First-principles data

Calculations on La2SbTe in R-3m with DFT-PBEsol yield a bulk modulus K of 59 GPa.

With DFT-r2SCAN, we obtain for NiRhCu8 in P2/m a bulk modulus K of 180 GPa.

With PET-OMAD-S (machine-learned potential), we obtain for La2CaSnO6 in R-3 a bulk modulus K of 116 GPa.

Calculations on Zr3C2 in P-3m1 with DFT-HSE06 yield a bulk modulus K of 151 GPa.

Calculations on AgScTe2 in P-4m2 with DFT-PBEsol yield a bulk modulus K of 45 GPa.

Calculations on LiHg2TlSe4 in I-42m with optB88-vdW yield a bulk modulus K of 35 GPa.

With PET-OMat-S (machine-learned potential), we obtain for AlPd2Ga in Cmcm a bulk modulus K of 137 GPa.

Calculations on EuMg2Au in Cmcm with DFT-r2SCAN yield a bulk modulus K of 45 GPa.

Calculations on Zr2Hf3TiO2 in Imm2 with MACE-MPA-0 (machine-learned potential) yield a bulk modulus K of 142 GPa.

With MACE-MPA-0 (machine-learned potential), we obtain for ZrVP in P-62m a bulk modulus K of 188 GPa.

With rVV10, we obtain for La2CF2 in P-3m1 a bulk modulus K of 97 GPa.

Calculations on Zr4GaO2S in P-6m2 with SevenNet-0 (machine-learned potential) yield a bulk modulus K of 142 GPa.

Calculations on AlNb2Mo3 in Cmmm with DFT-PBEsol yield a bulk modulus K of 213 GPa.

Calculations on Tl4Bi in P-3m1 with PET-OMat-S (machine-learned potential) yield a bulk modulus K of 30 GPa.

With PET-OMat-S (machine-learned potential), we obtain for Li2Ni3Si in R-3m a bulk modulus K of 113 GPa.

Calculations on MgPbSSe in R3m with DFT-PBEsol yield a bulk modulus K of 63 GPa.